First-principles data

crystal; symmetry; case; method; remark; substitution energy [eV]
ordered InP0.75As0.25; Pmm2; arsenic-site antimony, 1/4 substitution; r²SCAN; -; 0.6
CrRu2Sn; R-3m; tin-site aluminum, 1/8 substitution; GGA-PBEsol; -; -0.9
hexagonal-diamond Ge; P63/mmc; Bi substituting for Ge, 1 in 48; MS2; doubtful: it includes the strain energy of another functional's geometry; 1.2
ordered BeGe0.5Si0.5P2; I-4; phosphorus-site antimony, 1/16 substitution; PET-OMat-S (machine-learned potential); -; 1.4